Simulation summary

formula  space group  system  method  remark  result
trinickel aluminide  #221  antisite disorder, Bragg–Williams order parameter 0.49, with 1 for perfect order and 0 for complete disorder, initialized ferromagnetically  DFT-PBEsol  -  typical Al–Al NN distance 2.64 Å; typical separation of Al from its nearest Ni neighbour 2.41 Å; typical Ni–Ni NN distance 2.44 Å
cobalt aluminide  #221  antisite disorder, Bragg–Williams order parameter 0.00, with 1 for perfect order and 0 for complete disorder, initialized ferromagnetically  DFT-PBEsol  the lattice partly rebuilt itself on relaxing; a cell changed shape, which a film might not allow  typical Al–Al NN distance 2.57 Å; typical separation of Al from its nearest Co neighbour 2.38 Å; typical Co–Co NN distance 2.44 Å